Calculated properties

crystal & system & theory & remark & thermochemical reaction threshold ΔE(0 K) [eV] \\
\hline
the gas-phase dissociative ionization e⁻ + (SiH2O)3 → H5O3Si3⁺ (SMILES O1[SiH]O[SiH2]O[SiH2]1) + H + 2 e⁻ & parent molecule: cyclotrisiloxane & PBE0-D3(BJ)//ωB97X-D3(BJ) & not checked against measurements & 10.64 \\
the gas-phase ion-pair formation e⁻ + BiI → Bi⁺ + I⁻ + e⁻ & - & ωB97M-V//ωB97X-D3(BJ) & not checked against measurements; an atom's spin-orbit lowering may be too small & 6.36 \\
gas-phase dissociative ionization e⁻ + Si(OH)(OEt)3 → Si(OEt)3 + OH⁺ + 2 e⁻ & - & PBE0-D3(BJ)//ωB97X-D3(BJ) & not checked against measurements & 18.59 \\
gas-phase electron-impact dissociative ionization e + MoCl4(OH) → MoCl4⁺ + OH + 2e & - & PBE0-D3(BJ)//ωB97X-D3(BJ) & not checked against measurements & 11.23 \\
the gas-phase dissociative ionization e⁻ + Mo(EtCp)(CO)2(NO) → Mo(EtCp)(CO)(NO) + CO⁺ + 2 e⁻ & - & r2SCAN-D4//ωB97X-D3(BJ) & not checked against measurements & 16.25 \\
H⁻ + GeF2Cl⁺ ion-pair channel of gas-phase GeHF2Cl under electron impact & - & PBE0-D3(BJ)//ωB97X-D3(BJ) & not checked against measurements & 12.22 \\
the gas-phase dissociative electron attachment e⁻ + EtCOOH → CH3CH2CO⁻ + OH & parent molecule: propionic acid & PBE0-D3(BJ)//ωB97X-D3(BJ) & not checked against measurements & 4.36 \\
gas-phase electron-impact dissociative ionization e + MoHCl2 → MoCl2⁺ + H + 2e & - & CCSD(T)//ωB97X-D3(BJ) & not checked against measurements & 11.08 \\
the gas-phase dissociative ionization e⁻ + C6H5Cl → Ph⁺ + Cl + 2 e⁻ & parent molecule: chlorobenzene & B2GP-PLYP-D3(BJ)//ωB97X-D3(BJ) & this method's mean absolute error is over its lab check's limit & 12.29 \\
gas-phase dissociative ionization e⁻ + Te(NH2)(NEtMe) → Te(NEtMe)⁺ + NH2 + 2 e⁻ & - & ωB97M-V//ωB97X-D3(BJ) & not checked against measurements; a ground state's spin is unsure; spin-contaminated & 9.62 \\
the gas-phase dissociative electron attachment e⁻ + HfF3(NMe2) → HfF3⁻ + NMe2 & - & PBE0-D3(BJ)//ωB97X-D3(BJ) & not checked against measurements & 2.85 \\
gas-phase dissociative attachment (e + MgCl(NH2) → NH2 + MgCl⁻) & - & ωB97M-V//ωB97X-D3(BJ) & not checked against measurements & 1.99 \\
gas-phase electron-impact dissociative ionization e + FeH(CO) → FeH⁺ + CO + 2e & - & PBE0-D3(BJ)//ωB97X-D3(BJ) & not checked against measurements & 9.07 \\
gas-phase dissociative electron attachment e⁻ + Sn(OH)(dmamp) → Sn(dmamp) + OH⁻ & dmamp: 1-dimethylamino-2-methyl-2-propoxo & ωB97M-V//ωB97X-D3(BJ) & not checked against measurements & 2.50 \\
dissociative electron attachment to gas-phase IrF3(NH2) forming NH2⁻ and IrF3 & - & B2GP-PLYP-D3(BJ)//ωB97X-D3(BJ) & not checked against measurements & 2.49 \\
Br⁻ + GaI⁺ ion-pair channel of gas-phase GaBrI under electron impact & - & CCSD(T)//ωB97X-D3(BJ) & not checked against measurements & 7.42 \\
gas-phase ion-pair formation e⁻ + Ti(vinyl)4 → Ti(vinyl)3⁺ + C2H3⁻ + e⁻ & - & r2SCAN-D4//ωB97X-D3(BJ) & not checked against measurements & 8.12 \\
gas-phase dissociative ionization e⁻ + W(CO)4(NCMe) → W(CO)4⁺ + MeCN + 2 e⁻ & NCMe: acetonitrile & B2GP-PLYP-D3(BJ)//ωB97X-D3(BJ) & not checked against measurements & 10.03 \\
F atom elimination from ZrHF2 upon gas-phase electron capture to leave the ZrHF⁻ anion & - & PBE0-D3(BJ)//ωB97X-D3(BJ) & not checked against measurements & 6.02 \\
gas-phase dissociative electron attachment e⁻ + Cu(acac)(PF3) → Cu(PF3)⁻ + acac & acac: acetylacetonato & B2GP-PLYP-D3(BJ)//ωB97X-D3(BJ) & not checked against measurements & 3.47 \\
Cl⁻ + CClI⁺ ion-pair channel of gas-phase CCl2I under electron impact & - & CCSD(T)//ωB97X-D3(BJ) & not checked against measurements & 7.98 \\
gas-phase dissociative electron attachment e⁻ + SnMe2(iPr) → SnMe(iPr) + CH3⁻ & - & PBE0-D3(BJ)//ωB97X-D3(BJ) & not checked against measurements & 1.83 \\
gas-phase DEA channel GeCl3(O2CH) + e⁻ → GeCl2(O2CH)⁻ (rearranged) + Cl & - & r2SCAN-D4//ωB97X-D3(BJ) & not checked against measurements & -0.11 \\
gas-phase electron-impact dissociative ionization e + SbS2 → SbS⁺ + S + 2e & - & ωB97M-V//ωB97X-D3(BJ) & not checked against measurements & 10.08 \\
the gas-phase dissociative electron attachment e⁻ + Nb(O)Me3 → NbMe3⁻ + O & - & r2SCAN-D4//ωB97X-D3(BJ) & not checked against measurements & 7.42 \\
gas-phase electron-impact dissociative ionization e + SiF2Cl2 → SiFCl2⁺ + F + 2e & - & r2SCAN-D4//ωB97X-D3(BJ) & not checked against measurements & 14.86 \\
S atom elimination from MnS2 upon gas-phase electron capture to leave the MnS⁻ anion & - & r2SCAN-D4//ωB97X-D3(BJ) & not checked against measurements; a ground state's spin is unsure & 1.40 \\
the gas-phase ion-pair formation e⁻ + guan → (CH3)2NC(N)NCH(CH3)2⁺ (rearranged) + iPr⁻ + e⁻ & parent molecule: the neutral radical of the N,N'-diisopropyl-2-dimethylamidoguanidinato ligand & PBE0-D3(BJ)//ωB97X-D3(BJ) & not checked against measurements & 8.27 \\
gas-phase dissociative electron attachment e⁻ + Hf(EtCp)(NMe2)3 → Hf(EtCp)(NMe2)2 + NMe2⁻ & - & PBE0-D3(BJ)//ωB97X-D3(BJ) & not checked against measurements & 3.30 \\
gas-phase ion-pair formation e⁻ + Zn(nPr) → Zn⁺ + nPr⁻ + e⁻ & - & ωB97M-V//ωB97X-D3(BJ) & not checked against measurements & 9.96 \\
gas-phase dissociative ionization e⁻ + TaF5(OMe2) → TaF4(OMe2)⁺ + F + 2 e⁻ & - & B2GP-PLYP-D3(BJ)//ωB97X-D3(BJ) & not checked against measurements & 12.53 \\
gas-phase dissociative electron attachment e⁻ + TaCl4(NHtBu) → TaCl3(NHtBu) + Cl⁻ & - & r2SCAN-D4//ωB97X-D3(BJ) & not checked against measurements & 0.30 \\